Simulation summary

formula, space group, system, functional, remark, result
Ge, -, "F_i–C_Ge center, at the experimental lattice constants, -1 charge state, C_2v symmetry", hybrid DFT (HSE06), the cell may be too small, "mean distance from C to 4 Ge neighbours (for the defect's C, 64-site cell, one k-point) 2.104 Å; mean distance from F to 2 Ge neighbours (for the defect's F, 64-site cell, one k-point) 2.144 Å"
amorphous Ga2O3, -, "reaction Ga-O + NH3 → Ga-NH2 + H-O of one molecule with one Ga-O bond, at one 1.84 Å bond picked as typical, with the attacked Ga bonded to 4 O, and the leaving O to 3 Ga at angles of 114° and 114° to the bond, before the molecule comes", r2SCAN+rVV10, a learned potential made the glass, Bader charge of the attacked Ga 1.93 e; Bader charge of the leaving O -1.30 e
reaction NiCp2(g) + 3 SiH2I2(g) → NiSi2(s) + CpH(g) + 5/2 C2H4(g) + SiI2(g) + 2 I2(g), -, -, RPBE//rev-vdW-DF2, "this method missed its lab check, putting depositions too far uphill", reaction free energy with each gas at 1 bar (200 °C) 0.06 eV; reaction free energy with each gas at 1 bar (300 °C) -0.28 eV; reaction free energy with each gas at 1 bar (400 °C) -0.62 eV
bare Al(111), -, "F atom (bonded to W; F-W 1.87 Å) of intact adsorbed WF6, coverage 0.91 per nm²", r2SCAN ΔSCF on r2SCAN+rVV10 geometries, "not checked against measurements; partly dissociated, with a bond stretched by over 18%; at best metastable, as a reacted form is lower", "core-level F 1s binding-energy shift (relative to F bonded to W in gaseous WF6, after adding the adsorbate-free surface's work function) -5.38 eV; initial-state part of the F 1s shift (relative to F bonded to W in gaseous WF6, after adding the adsorbate-free surface's work function) -2.74 eV; final-state (screening) part of the F 1s shift (relative to F bonded to W in gaseous WF6, after adding the adsorbate-free surface's work function) -2.64 eV"
α-Al2O3, R-3c, "Ge_Al–C_Al center, minimum-energy configuration at every charge state", DFT (r2SCAN), not checked against measurements, transition level above valence band (+1/0) 3.97 eV; pressure coefficient of the transition level's height above the valence band (+1/0) 6 meV/GPa; pressure coefficient of the transition level's depth below the conduction band (+1/0) 43 meV/GPa
surface step CH3OH* → CH3* + OH* on Ir (211) precovered by 1.6 (EtCp) per nm², -, surface cell area 1.82 nm², harmonic transition-state theory on RPBE//rev-vdW-DF2, -, "log10 of the forward rate constant in s⁻¹ (200 °C) -3.3; log10 of the forward rate constant in s⁻¹ (300 °C) -0.5; log10 of the forward rate constant in s⁻¹ (400 °C) 1.5; log10 of the backward rate constant in s⁻¹ (300 °C, per site at unit coverages) -10.1; log10 of the reaction probability per collision from the gas (300 °C, if the layer doesn't block it) -16.6"
cyclo[CCH2CH2CHCCHCH2CH]_ad + O_ad → cyclo[CCHCH2CHCCHCH2CH]_ad + OH_ad on the (111) surface of Pt, -, -, harmonic transition-state theory on optB88-vdW//rev-vdW-DF2, the same calculation in rev-vdW-DF2 missed its lab check on barriers, "log10 of the forward rate constant in s⁻¹ (200 °C, per site at unit coverages) -0.5; log10 of the forward rate constant in s⁻¹ (300 °C, per site at unit coverages) 1.9; log10 of the forward rate constant in s⁻¹ (400 °C, per site at unit coverages) 3.6; log10 of the backward rate constant in s⁻¹ (300 °C, per site at unit coverages) 1.7"
insertion reaction SiF4 + SiF2 → SiF3SiF3 in the gas phase, -, -, ωB97X-D3(BJ), -, reaction entropy at 298 K and 1 bar -156.3 J/(mol K); zero-point contribution to the reaction enthalpy 6.7 kJ/mol
Co_6 supported on β-Si3N4 (10-10) with 4.5 NH2 per nm² and 4.5 NH per nm², -, "most favorable adsorption geometry found, cluster unreacted with the surface", rev-vdW-DF2, the same calculation in r2SCAN+rVV10 missed its lab check; may include a change of the surface itself; an atom lies within the surface, binding energy per atom against isolated adatoms (positive if bound) 2.08 eV
β-Ga2O3 (C2/m) with V on 1.67% of the Ga sites (6.3×10²⁰ cm⁻³), -, "periodic array of neutral dopants, site beside 6 O, at the undoped r2SCAN lattice, no spin-orbit coupling", TASK on r2SCAN geometries, not checked against measurements; one dopant per cell can't show mixed charge states, number of free carriers per dopant in the host's bands 0.00
OH-functionalized amorphous SiO2 (4.1 groups/nm²), -, "reaction O-H* + O-SnMe3* → (O)2SnMe2* + CH4 (later ligand exchange; following O-H* + SnMe4 → O-SnMe3* + CH4; the grafted Sn is bonded to one O of the surface), 1.45 nm² supercell", r2SCAN+rVV10, one patch of a glass that a learned potential made, "highest occupied level of the slab (before the step, relative to vacuum) -7.11 eV; lowest unoccupied level of the slab (before the step, relative to vacuum) -1.56 eV; change in the cell's outward dipole (at the transition state, from the surface before the step) 0.07 e Å"
amorphous In-Ga-O with In:Ga = 2:1, -, "In atom (bonded to 6 O at 2.13 to 2.30 Å), quenched structure 5, no defects", DFT (r2SCAN), "such values missed their lab check, which had only other elements; a learned potential made the glass", quadrupole coupling C_Q of ¹¹⁵In 183 MHz; field-gradient asymmetry η 0.23